cubic LaIrSi [P2_13, No. 198], structure optimized with r2SCAN by hybrid DFT (HSE06) => product of bulk resistivity and electron mean free path, ρ₀λ, for constant mean free path 34.6 ×10⁻¹⁶ Ω m²
monoclinic HfO2 [P21/c], Zr on Hf's site next to interstitial N, charge +2, C1 symmetry, atom: the defect's N, with 2 O, 1 Zr and 3 Hf as neighbours by DFT (r2SCAN) => Einstein frequency along the stiffest axis (all other atoms fixed) 905 cm-1, ν̃_E (intermediate-stiffness axis, all other atoms fixed) 752 cm-1, single-atom vibrational frequency in the softest direction with all other atoms frozen 295 cm-1
substrate-free ZrO2 film 6 cation layers thick, cut parallel to the (100) plane of the monoclinic P21/c crystal, H2O coverage of 4 per 28 Å² on each side by LDA on r²SCAN+rVV10 geometries (remark: not checked against measurements) => total energy referenced to the bulk monoclinic (P21/c) crystal and isolated H2O molecules at T = 0 K -475.0 meV per cation
1H-NbS2 monolayer, free-standing, with one top-side S point vacancy and one Cs atom, at the highest point of the minimum-energy path through the sheet by rev-vdW-DF2 => sheet deformation energy 5.22 eV
initially pristine wurtzite-phase ZnO (10-10) after 1 O → 2 Br exchange at 3.0 O per nm², reaction O(surface) + Br2(g) → 2 Br(surface) + 1/2 O2(g), surface area of 1.34 nm² per cell by r²SCAN+rVV10 (remark: not checked against measurements; a rebuilt layer, which a real surface needn't reach) => mean energy change of the reaction on going from zero to this coverage -1.36 eV
wurtzite GaN alloyed with B at 20.8% of the cation sites, 0 GPa, Ga38B10N48 quasirandom supercell, single configuration, one polar domain by r²SCAN+rVV10 (remark: this method missed its lab check; functionals disagree widely) => piezoelectric charge coefficient (d33) 0.7 pm/V, effective thin-film piezoelectric constant d33,f, clamped in plane, along c 0.19 pm/V
4-atom aluminum cluster on the (111) surface of platinum, prior to any reaction with the substrate by DFT (PBEsol) (remark: the same calculation in r2SCAN+rVV10 missed its lab check; a larger cell may hold a lower, longer shape; rests on an intact structure that is metastable against reacting with the surface) => energy of the heaped or upright form less the flat-lying form 1.64 eV
the gas-phase reaction Li(OEt) → LiH + MeCHO by transition-state theory on CCSD(T)//PBE0-D3(BJ) (remark: not checked against measurements; the saddle lies below the separated products) => log10 k∞ (s⁻¹) at 200 °C -5.6, log10 k∞ (s⁻¹) at 300 °C -1.5, log10 k∞ (s⁻¹) at 400 °C 1.3